HfZrSn2O8 (P21), 2 + 2 superlattice
functional: mBJ
harmonic average of the effective mass of holes over crystal directions: 2.086 m_0

CdMgO2 (P-4m2, #115)
functional: MACE-MPA-0 (machine-learned potential)
mean atomic volume: 14 A^3/atom

PtSSe, sheet, two layers, turned 180°, Se over S
functional: r²SCAN+rVV10
bilayer binding energy: 0.171 J/m²

SiGeTeS3 (P2), 2 + 2 superlattice
functional: optB88-vdW
remark: doubtful: it includes the strain energy of another functional's geometry
formation enthalpy: -0.5 eV per atom

3R-MoSSe (R3m)
functional: PBE+D3(BJ)
harmonic average of the effective mass of holes over crystal directions: 0.765 m_0

EuGe2In2 (P4mm, #99)
functional: DFT-PBE
theoretical bandgap: 0.0 eV

InTe, two-dimensional structure, 180°-twisted bilayer, Te-on-In stacking
functional: hybrid DFT (HSE06)
conduction band minimum below the vacuum level: 3.9 eV

BaO3Ti (Amm2, #38)
functional: HSE03
theoretical bandgap: 3.2 eV
observed: BaO3Ti (perovskite): band gap 3.2 eV (approximate, undoped)

BN, two-dimensional structure, 180°-twisted bilayer, N-on-B stacking
functional: hybrid DFT (HSE06)
remark: doubtful: the step to a band edge, which was taken from another method's bands, may not hold here
E_vac − E_VBM: 6.6 eV

HfGe (P63/mmc)
functional: PET-MAD-S 1.6 (machine-learned potential)
remark: doubtful: it relaxed to a cell whose proportions differ from the given one's by over 8%
mean atomic volume: 20 A^3/atom

FePRuSi (Pm, #6), 1/1 SL
functional: DFT-PBEsol
mean atomic volume: 12 A^3/atom

GaInPSb (P3m1, #156)
functional: DFT-PBEsol
density of states within about 0.4 eV of the Fermi energy: 0.187 states/eV per atom

S2SeTeZn4 (Pm, #6), 2/2 SL
functional: DFT (r2SCAN)
average electron effective mass: 0.17 m_0

Cd4TeSSe2 (P3m1), 3 + 3 superlattice
functional: DFT-PBEsol
mean atomic volume: 29 A^3/atom

CdSeTeZn (P3m1, #156), 3/3 SL
functional: DFT-PBEsol
mean atomic volume: 28 A^3/atom

MoSeTe, two-dimensional structure, 180°-twisted bilayer, Te-on-Se stacking
functional: DFT (LDA)
remark: doubtful
E_vac − E_VBM: 5.6 eV

Na2BiSbS3Te (Cm), 1 + 1 superlattice
functional: DFT (LDA)
harmonic average of the effective mass of holes over crystal directions: 0.542 m_0

ZrSSe, sheet, two layers, turned 180°, S over Se
functional: r²SCAN+rVV10
remark: doubtful
conduction band minimum below the vacuum level: 5.4 eV

HfMoCN (P3m1), 1 + 1 superlattice
functional: DFT (r2SCAN)
density of states within about 0.4 eV of the Fermi energy: 0.652 states/eV per atom

S2Ta, two-dimensional structure, bilayer, 180° twist, S on top of S
functional: DFT-PBE
density of states within about 0.2 eV of the Fermi energy: 0.744 states/eV per atom

Mg3S4Se2Zn3 (R3, #146), 2/2 SL
functional: PBE0@PBE
theoretical bandgap: 4.0 eV

B3 AlP
functional: DFT-PBE
average electron effective mass: 0.33 m_0

CeYCu4Si2Ge2 (P4mm), 1 + 1 superlattice
functional: DFT (LDA)
net magnetization: 0.0 μ_B/atom

AlGaN2 (P3m1, #156), 2/2 SL
functional: SevenNet-0+D3(BJ) (machine-learned potential)
mean atomic volume: 11 A^3/atom

Ag2AlGaTe4 (P3m1, #156), 2/2 SL
functional: PET-MAD-S 1.6 (machine-learned potential)
formation enthalpy: -0.3 eV per atom

AsGePZn (P-4, #81), 2/2 SL
functional: HSE06@PBE
theoretical bandgap: 1.6 eV

Se4SnZr (P3m1, #156)
functional: DFT (LDA)
remark: doubtful: the gap is so narrow that the bands may be inverted
harmonic average of the effective mass of holes over crystal directions: 0.471 m_0

BSb, two-dimensional structure, bilayer, 180° twist, Sb on top of Sb
functional: DFT (LDA)
work function Φ: 4.5 eV

NaO3Ti2 (P-3m1, #164)
functional: TPSS
remark: doubtful: the average over energy may be far from the value at the Fermi level itself, and can even change the other way
density of states within about 0.4 eV of the Fermi energy: 0.338 states/eV per atom

CGeSi6Sn4 (P-4m2, #115), 1/1 SL
functional: DFT-PBEsol
formation enthalpy: 0.4 eV per atom

Al2GaIn3Sb6 (P-4m2, #115)
functional: PBEsol0
theoretical bandgap: 1.6 eV

γ-AlTi (P4/mmm, #123), 1/1 SL
functional: DFT-PBEsol
density of states within about 0.4 eV of the Fermi energy: 0.880 states/eV per atom
polarization-averaged intraband plasma energy: 4.926 eV
in-plane Drude plasma frequency: 5.100 eV
unscreened plasma frequency along c: 4.558 eV
direction-averaged ρλ: 8.624 10⁻¹⁶ Ω m²
bulk resistivity × MFP, basal plane: 8.020 10⁻¹⁶ Ω m²